Simulation summary

Formula	Symmetry	Case	Theory	Remark	Result
ZrO2	Pca21	interstitial Mg	r²SCAN	-	shortest Mg–O bond length, q = +1 1.90 Å; shortest Mg–O bond length, q = 0 1.89 Å
gas-phase dissociative ionization e⁻ + InH2(iPr) → InH2 + iPr⁺ + 2 e⁻	-	-	ωB97M-V//ωB97X-D3(BJ)	not checked against measurements	thermochemical onset at 0 K 9.54 eV
cleavage of the Si–O bond in Si(OSiH3)2(CH3)-OSiH3, a molecular model of low-k organosilicate glass, by aqueous NH3	-	microsolvated by 3 extra waters, 1 mol/L etchant, associative route	ωB97M-V/SMD//B3LYP-D4	this method missed its lab check	gas-phase electronic energy term in the Gibbs free energy barrier ΔG‡ at 25 °C 55.8 kJ/mol; continuum solvation contribution to ΔG‡ at 25 °C -1.5 kJ/mol; zero-point energy contribution to the Gibbs free energy of activation at 25 °C 16.2 kJ/mol; thermal enthalpy correction to ΔG‡ (excluding ZPE) at 25 °C -6.9 kJ/mol; ΔG‡ − ΔH‡ at 25 °C (entropic term, −TΔS‡) 71.6 kJ/mol
reaction Ru(C2H4)Cp(CO)2* → RuCp(CO)2* + C2H4* on Ru(10-11)	-	-	optB88-vdW//rev-vdW-DF2	this method puts whole depositions too far uphill; a ligand is bound by another atom than usual	reaction energy E_rxn, non-interacting separate adsorbates 0.08 eV
zinc-blende InAs	F-43m	Zr on In's site, charge +1, no free-carrier scattering, 1e20 defects/cm³	PBEsol (partly with r2SCAN force constants) + T-matrix and Boltzmann transport	the same calculation in r2SCAN missed its lab check on dopants that give free carriers; the defect's scattering is probably a little low; the host's gap nearly or wholly closes in this functional	200 K lattice thermal conductivity 17.0 W m⁻¹ K⁻¹; 400 K lattice thermal conductivity 9.36 W m⁻¹ K⁻¹; 600 K lattice thermal conductivity 6.30 W m⁻¹ K⁻¹
CH3 on CH2CHCH2-precovered Mo(110) (2.7 CH2CHCH2/nm²)	-	surface cell area 1.12 nm²	RPBE//rev-vdW-DF2	the same calculation in rev-vdW-DF2 missed its lab check on clean surfaces	E_ads (negative if bound) -1.75 eV; coverage-induced change in adsorption energy from the clean surface (positive if weaker) 0.29 eV
reaction of NbCl5 with N2H4 to form Nb(NH2NH)Cl4 and HCl in the gas phase	-	-	ωB97M-V//ωB97X-D3(BJ)	this method missed its lab check on activation energies	TS enthalpy at 298 K relative to separated reactants (singlet pathway, step 2 of 2) -27.3 kJ/mol
amorphous oxide of indium, tungsten and zinc, metal atomic ratio 3:1:2	-	-	TASK	a learned potential made the glass; not checked against measurements	electron effective mass (mean) 0.478 mₑ
neutral Ge atom interacting with a neutral Ba atom in vacuum	-	lowest-energy electronic solution found, vs. two non-interacting atoms	scalar-relativistic ωB97M-V	not checked against measurements	energy relative to the separated atoms at R = 1.3 Å 63.30 eV; energy relative to the separated atoms at R = 1.4 Å 43.04 eV; energy relative to the separated atoms at R = 1.5 Å 29.07 eV; energy relative to the separated atoms at R = 1.6 Å 19.45 eV; energy relative to the separated atoms at R = 1.8 Å 8.307 eV; energy relative to the separated atoms at R = 2 Å 3.082 eV
amorphous InGaZnO4 cooled from the melt at 270 K/ps	-	O atom (bonded to 1 In, 1 Ga and 1 Zn; 3.39 Å from the defect) at interstitial H (charge -1; as a hydroxyl; nearest metals Ga at 2.3 Å, Ga at 2.8 Å, In at 3.3 Å, In at 3.3 Å and In at 3.6 Å)	r²SCAN	such values missed their lab check; a learned potential made the glass; metals trap two of the electrons, and in HSE06 such forms are almost never as stable as charge +1	electric quadrupole coupling constant C_Q of the O-17 nucleus 4.31 MHz; quadrupole asymmetry parameter η 0.45
short-circuited Pd(111)/wurtzite Al0.67Sc0.33N(0001)/Pd(111) capacitor	-	single-domain ordered alloy film of 8 cation planes, less abundant cation in zigzag chains, atomically sharp contacts to fcc palladium strained to the film, first plane at the interface P points away from	r2SCAN+rVV10	not checked against measurements	out-of-plane polar displacement of cations relative to anions in cation layer 1 0.43 Å; out-of-plane polar displacement of cations relative to anions in cation layer 2 0.49 Å; out-of-plane polar displacement of cations relative to anions in cation layer 3 0.49 Å; out-of-plane polar displacement of cations relative to anions in cation layer 4 0.49 Å; out-of-plane polar displacement of cations relative to anions in cation layer 5 0.49 Å; out-of-plane polar displacement of cations relative to anions in cation layer 6 0.49 Å
zinc-blende phase of GaN in which zinc substitution for 6.25% of the cations is compensated by vacancies on 2.08% of the nitrogen sublattice	-	unstressed, disorder represented by a single Ga45Zn3N47 quasirandom cell	GGA-PBEsol	not checked against measurements	energy relative to the wurtzite-type (B4) structure -0.3 meV per formula unit
gaseous SiMe3(dmp)	-	name: (3-dimethylaminopropyl)trimethylsilane	ωB97M-V//ωB97X-D3(BJ)	-	N(2p) character of the hole left by vertical ionisation 66 %; H(1s) character of the hole left by vertical ionisation 22 %; C(2p) character of the hole left by vertical ionisation 6 %; N(2s) character of the hole left by vertical ionisation 4 %; root-mean-square (RMS) radius of the orbital from which the electron is removed in vertical ionization 1.5 Å
bare TiN(100)	-	RuO4 adsorbed on a full inhibitor layer of butylphosphonic acid (bound by BuPO3H2 → PC4H10O3* + ½ H2; 5.6 per nm²), less one molecule per cell,, 1.78 nm² cell	r2SCAN+rVV10	its electronic state is in doubt; the adsorbed precursor is ionized, so this holds only at about one per cell	smallest separation between an O atom of the molecule and an H atom of an inhibitor 1.49 Å; z(Ru, precursor) − z(top heavy atom, undisturbed layer) -1.0 Å; Bader net charge of the adsorbate -0.87 e
bond scission of adsorbed RhCl(PF3) that gives Rh(PF3)* and Cl* on rhodium (111)	-	-	RPBE//rev-vdW-DF2	this method puts whole depositions too far uphill	reaction energy E_rxn, non-interacting separate adsorbates 0.17 eV
CH3C(O)OOH + GeH2(OH)(SnH3) reaction yielding CH3COOH + GeH2(OH)(OSnH3) in water	-	in pure water, 1 M undissociated molecules, continuum solvation only	PBE0-D3(BJ)/SMD//B3LYP-D4	checked against only a few measurements	Gibbs free energy of reaction at 25 °C -342.7 kJ/mol
dissociation of adsorbed HF into adsorbed F and adsorbed H on Si-terminated RhSi(011) with the MnP structure (b < a < c setting)	-	-	r2SCAN+rVV10//rev-vdW-DF2	the same calculation in rev-vdW-DF2 missed its lab check	intrinsic activation energy of the surface step, from the adsorbed reactant 0.10 eV; TS energy vs. gas-phase reactant -0.25 eV
ScNi	Pm-3m	-	r2SCAN + Boltzmann transport with electron-phonon scattering	this method missed its lab check	electron-phonon resistivity ρe-ph at T = 295 K 8.27 μΩ-cm; λ_mfp at 295 K, from ρλ/ρe-ph 8.68 nm
quartz-type GeO2	-	point defect Al_Ge, lowest-energy structure taken separately for each charge	r²SCAN	not checked against measurements	lowest principal value of the force dipole tensor at defect charge q = -1, Fermi level at the top of the valence band (positive when it dilates the crystal) -0.7 eV; middle eigenvalue of the elastic dipole tensor, charge state -1, EF at the valence band maximum (positive for lattice expansion) 0.6 eV; largest principal value of the elastic dipole tensor in charge state -1 with the Fermi level at the VBM (positive for lattice expansion) 1.7 eV
monoclinic HfO2	-	point defect Hf_i, lowest-energy structure taken separately for each charge	HSE	a doubtful state; the supercell may bias an open shell's anisotropy; not checked against measurements	CTL (+4/+3) referenced to the valence band edge, cell volume changed hydrostatically by -1.5% 3.225 eV; CTL (+4/+3) referenced to the valence band edge, cell volume changed hydrostatically by +1.5% 3.327 eV; CTL (+4/+3) referenced to the valence band edge, -2% in-plane biaxial strain on (001) 3.315 eV; CTL (+4/+3) referenced to the valence band edge, +2% in-plane biaxial strain on (001) 3.299 eV; CTL (+4/+3) referenced to the valence band edge at -1% strain, uniaxial loading along [100] 3.276 eV; CTL (+4/+3) referenced to the valence band edge at +1% strain, uniaxial loading along [100] 3.252 eV
ZrO2:Y (Pca2₁, Y on 12.5% of cation sites, 3.12% of O sites vacant for charge balance), dopants filling adjacent (010) cation planes in turn	-	zero stress, Zr28Y4O62 supercell, single domain, axis 1 ∥ long axis, axis 3 ∥ P (fluorite reference)	r²SCAN	not checked against measurements; the polar phase is strongly distorted	piezoelectric strain coefficient d31 -0.8 pm/V; piezoelectric strain coefficient d32 -2.6 pm/V; piezoelectric strain coefficient d15 0.0 pm/V; piezoelectric strain coefficient d24 12.7 pm/V
LuRhGe	Pnma	r2SCAN structure, axes b < a < c	LAK	-	areal ballistic conductance for transport normal to the (111) plane 0.333 ×10¹⁵ S/m²
an O vacancy in amorphous In-Zn oxide (In:Zn = 5:1)	-	174-atom sample no. 3	r²SCAN	a learned potential made the glass; not checked against measurements; corrected for the glass's own relaxation	Em (long-range, from the deepest site), q = +2 1.17 eV
Si(100)-(2×1) with two Cl atoms per dimer, one at each end	-	O atom (bonded to Ru, and to Si of the surface; one of 2 alike) of intact adsorbed RuO4, coverage = 0.85/nm2	HSE06 ΔSCF on r2SCAN+rVV10 geometries	its lab check passed, but had no case like this; at best metastable, as a reacted form is lower; a bond of the surface opens; less sure, as electrons probably drifted into a level that the hole pulls down	O 1s core-electron binding energy (CEBE) from the adsorbate-free substrate's vacuum level on a scale anchored to one measured line 536.43 eV
amorphous Si3N4 surface with 4.3 NH2 nm⁻² and 4.3 NH nm⁻²	-	tetrakis(dimethylamido)hafnium adsorbed on a full inhibitor layer of hexafluoroacetylacetone (enol) (bound by Hhfac + NH2* → C5HO2F6* + NH3; 1.7 per nm²), less one molecule per cell,, 1.16 nm² supercell	transition-state theory on optB88-vdW//r2SCAN+rVV10	not checked against measurements; one patch of a glass that a learned potential made; the slab has a lower form; with estimated vibrations	Arrhenius desorption activation energy of the intact molecule at 250 °C 1.21 eV; 150 °C rate constant for desorption as the intact molecule, as log10(k/s⁻¹) 4.7; 250 °C rate constant for desorption as the intact molecule, as log10(k/s⁻¹) 7.5; 350 °C rate constant for desorption as the intact molecule, as log10(k/s⁻¹) 9.3
saturated AlN(10-10) with one Al–NH2 bond per topmost Al and one N–H bond per topmost N	-	band of the N-H stretch of weakly hydrogen-bonded NH bonded to three Al (one mode per cell) at the reacting site before the step N-H* + MoO2Cl2 → N-MoO2Cl* + HCl, cell area 0.9 nm²	r2SCAN+rVV10	-	ω_harm 3297 cm⁻¹; harmonic frequency ω of the deuterated analog (D for H) 2407 cm⁻¹
a Si dangling bond (backed by two Si and one O) near the interface of HfO2/nitrided SiO2 on Si(001)	-	0.4 Å into the Si from interface 4, the lower (001) face of Si against SiO2, Fermi level at the VBM of Si, against H2 molecules	r²SCAN	one site in one model; not checked against measurements	defect formation energy from the H-passivated site, charge state +1 1.36 eV; defect formation energy from the H-passivated site, charge state 0 1.33 eV; defect formation energy from the H-passivated site, charge state -1 2.17 eV
gas-phase reaction SiMe3(nBu) → SiHMe3 + C4H8	-	C4H8: 1-butene	transition-state theory on ωB97M(2)//PBE0-D3(BJ)	not checked against measurements	log10(k∞/s⁻¹) at 200 °C -27.0; log10(k∞/s⁻¹) at 300 °C -19.9; log10(k∞/s⁻¹) at 400 °C -14.9
splitting of adsorbed C2H5 into adsorbed CH3CH and one hydrogen adatom on the silicon-terminated (10-11) plane of hexagonal MoSi2	-	-	r2SCAN+rVV10//rev-vdW-DF2	the same calculation in rev-vdW-DF2 missed its lab check	intrinsic activation energy of the surface step, from the adsorbed reactant 0.84 eV
decomposition SiI2CH2CHCH2* → SiICH2CHCH2* + I* over Ni-terminated δ-Ni2Si(100), indexed with b < a < c	-	-	RPBE//rev-vdW-DF2	-	intrinsic activation energy of the surface step, from the adsorbed reactant 0.02 eV
otherwise H-covered Si(110)	-	reaction Ge2H5* → GeH* + GeH4(g) (elimination from an adsorbed fragment; the group's GeH3 leaves with one of its own H atoms) at two bonded surface atoms (Ge-Ge2H5 and Ge-H), 1.25 nm² cell	ωB97M-V//r2SCAN+rVV10	not checked against measurements	net reaction energy to the desorbed, separated products 1.64 eV
gas-phase dissociative ionization e⁻ + SiMe(NCO) → Si(NCO)⁺ + CH3 + 2 e⁻	-	-	r2SCAN-D4//ωB97X-D3(BJ)	not checked against measurements	thermochemical onset at 0 K 9.97 eV